Simulation summary

Compound & Space group & Case & Theory & Atomic volume [Å³/atom] \\
\hline
rhombohedral InGa$_{2}$B$_{2}$As$_{5}$ & R3m & P = 1.5 GPa & PBEsol & 19.5 \\
orthorhombic PdNO$_{2}$F$_{6}$ & Cmmm & P = 1.5 GPa & HSE06+D3(BJ) & 12.4 \\
monoclinic RbPbH$_{2}$ & C2 & - & MACE-MPA-0 (machine-learned potential) & 29.6 \\
tetragonal Ca$_{4}$AuCu & I422 & - & r2SCAN & 29.0 \\
orthorhombic K$_{2}$TlCl$_{3}$ & Immm & - & r2SCAN & 31.9 \\
Nb2AsP & Imm2 & - & BLYP & 17.9 \\
MoTiSi3C5 & P3m1 & - & OFR2 & 11.4 \\
tetragonal Zn$_{3}$PtGa$_{4}$ & P4/mmm & - & r2SCAN & 15.7 \\